DFT results

NbOCl2 (space group C2), gap: HSE06, wavelength: 420, thickness: 500 / r2SCAN+rVV10 with independent particles and HSE06's gap / α at λ = 420 nm 0.81 per μm / photovoltaic efficiency limit for an absorber thickness of 500 nm 13.3 % / independent-particle electronic dielectric constant 5.17